We ran DFT-PBEsol on Pca21-phase Hf0.5Zr0.5O2 doped with 6.25% Al and 6.25% Sc (cation-site basis) and containing 3.12% compensating O vacancies (O-site basis) (zero stress, single Hf14Zr14Al2Sc2O62 SQS, single domain, axis 1 ∥ long axis, axis 3 ∥ P (fluorite reference)) (remark: not checked against measurements; a more distorted form of the stress-free polar phase is lower) and found that its elastic tensor component C44 is 61 GPa, its elastic tensor component C55 is 48 GPa and its elastic tensor component C66 is 96 GPa.
We ran DFT-PBEsol on polar orthorhombic HfO2 (space group 29) with cation-site Mn at 6.25% and compensating O vacancies on 3.12% of the O sublattice (zero stress, single Hf30Mn2O62 SQS, single domain, axis 1 ∥ long axis, axis 3 ∥ P (fluorite reference)) (remark: not checked against measurements) and found that its elastic tensor component C44 is 78 GPa, its elastic tensor component C55 is 76 GPa and its elastic tensor component C66 is 111 GPa.
We ran r2SCAN+rVV10 on polar orthorhombic (Pca21) ZrO2 with Al on 6.25% of the cation sites, compensating vacancies on 1.56% of the O sites and uncompensated vacancies on 1.56% of the O sites (stress-free, one quasi-random Zr30Al2O62 cell, single domain, axis 1 the long one and 3 along the polarization as counted from fluorite) (remark: not checked against measurements) and found that its elastic tensor component C44 is 69 GPa, its elastic tensor component C55 is 49 GPa and its elastic tensor component C66 is 101 GPa.
When polar orthorhombic (Pca21) HfO2 with Si on 3.12% of the cation sites and uncompensated vacancies on 1.56% of the O sites (stress-free, one quasi-random Hf31SiO63 cell, single domain, axis 1 the long one and 3 along the polarization as counted from fluorite) is calculated with DFT-r2SCAN (remark: not checked against measurements), the elastic tensor component C44 is 91 GPa, the elastic tensor component C55 is 83 GPa and the elastic tensor component C66 is 119 GPa.
We ran DFT-PBEsol on polar orthorhombic Hf0.5Zr0.5O2 (space group 29) with cation-site Sc at 12.5% and compensating O vacancies on 3.12% of the O sublattice ((111) film with εxx = εyy = -2% in the film plane, one quasirandom Hf14Zr14Sc4O62 supercell, monodomain, index 1 for the long axis, index 3 for the polarization direction relative to fluorite) (remark: not checked against measurements; the polar phase is strongly distorted) and found that its elastic tensor component C44 is 57 GPa, its elastic tensor component C55 is 58 GPa and its elastic tensor component C66 is 83 GPa.
We ran DFT-PBEsol on polar orthorhombic (Pca21) Hf0.5Zr0.5O2 with In on 6.25% of the cation sites and Ta on 6.25% of the cation sites (zero stress, single Hf14Zr14In2Ta2O64 SQS, single domain, axis 1 ∥ long axis, axis 3 ∥ P (fluorite reference)) (remark: not checked against measurements) and found that its elastic tensor component C44 is 84 GPa, its elastic tensor component C55 is 84 GPa and its elastic tensor component C66 is 122 GPa.
When polar orthorhombic (Pca21) Hf0.5Zr0.5O2 with Ti on 12.5% of the cation sites (zero stress, single Hf14Zr14Ti4O64 SQS, single domain, axis 1 ∥ long axis, axis 3 ∥ P (fluorite reference)) is calculated with r2SCAN+rVV10 (remark: not checked against measurements), the elastic tensor component C44 is 86 GPa, the elastic tensor component C55 is 79 GPa and the elastic tensor component C66 is 124 GPa.
We ran DFT-HSE06 on polar orthorhombic (Pca21) HfO2 with Y on 6.25% of the cation sites and Nb on 6.25% of the cation sites (zero stress, single Hf28Y2Nb2O64 SQS, single domain, axis 1 ∥ long axis, axis 3 ∥ P (fluorite reference)) (remark: not checked against measurements) and found that its elastic tensor component C44 is 95 GPa, its elastic tensor component C55 is 86 GPa and its elastic tensor component C66 is 128 GPa.
We ran r2SCAN+rVV10 on polar orthorhombic ZrO2 (space group 29) with cation-site Ba at 6.25% and compensating O vacancies on 3.12% of the O sublattice ((111) film with εxx = εyy = -2% in the film plane, one quasirandom Zr30Ba2O62 supercell, monodomain, index 1 for the long axis, index 3 for the polarization direction relative to fluorite) (remark: not checked against measurements) and found that its elastic tensor component C44 is 85 GPa, its elastic tensor component C55 is 80 GPa and its elastic tensor component C66 is 102 GPa.
When Pca21-phase ZrO2 doped with 3.12% Y and 3.12% Sc (cation-site basis) and containing 1.56% compensating O vacancies (O-site basis) (zero stress, single Zr30YScO63 SQS, single domain, axis 1 ∥ long axis, axis 3 ∥ P (fluorite reference)) is calculated with DFT-r2SCAN (remark: not checked against measurements), the elastic tensor component C44 is 80 GPa, the elastic tensor component C55 is 75 GPa and the elastic tensor component C66 is 109 GPa.
We ran DFT-r2SCAN on polar orthorhombic HfO2 (space group 29) with cation-site Er at 6.25% and compensating O vacancies on 1.56% of the O sublattice ((001) film with εxx = εyy = -2% in the film plane, one quasirandom Hf30Er2O63 supercell, monodomain, index 1 for the long axis, index 3 for the polarization direction relative to fluorite) (remark: not checked against measurements) and found that its elastic tensor component C44 is 94 GPa, its elastic tensor component C55 is 93 GPa and its elastic tensor component C66 is 139 GPa.
When polar orthorhombic (Pca21) Hf0.5Zr0.5O2 with Ce on 6.25% of the cation sites ((111) film with εxx = εyy = +2% in the film plane, one quasirandom Hf15Zr15Ce2O64 supercell, monodomain, index 1 for the long axis, index 3 for the polarization direction relative to fluorite) is calculated with r2SCAN+rVV10 (remark: not checked against measurements), the elastic tensor component C44 is 83 GPa, the elastic tensor component C55 is 69 GPa and the elastic tensor component C66 is 108 GPa.